Simulation summary

PBEsol+D3 gives InGaAsP in I212121 a V/N of 23.7 A^3/atom. DFT-LDA predicts that In2GaSe3 in P1 has a V/N of 26.7 A^3/atom. As measured, Ag (Fm-3m) has a work function of 4.52 eV. GGA-PBEsol gives the (0001) face of hcp Ag (9.6 Å slab) an E_vac − EF of 4.61 eV. PBE+D3(BJ) predicts that a Bi-on-Ge substitution (next to 1 Ge and 3 Sn) in ordered Sn0.25Ge0.75 in P3m1 (substitution level 1/27) has a near-Fermi-level density of states (DOS, window half-width ≈ 0.4 eV) of 0.159 states/eV per atom. GGA-PBE predicts that the (111) surface of L12 Ag3Au in Pm-3m (9.4 Å film) (remark: doubtful: it includes the strain energy of another functional's geometry) has a γ_surf of 0.69 J/m2. GGA-PBE gives the (0001) surface of Mg3Au in P-3c1 (4.3 Å film) an E_vac − EF of 3.24 eV. GGA-PBEsol gives a P-on-Se substitution (site 1 of 4) in SiSSe in P1 (with 12.5% phosphorus) a total spin moment per cell of 1 μ_B and a maximum local spin moment of 0.297 μ_B. GGA-PBE predicts that HfZr2N3 in C2/m has a near-Fermi-level density of states (DOS, window half-width ≈ 0.4 eV) of 0.330 states/eV per atom.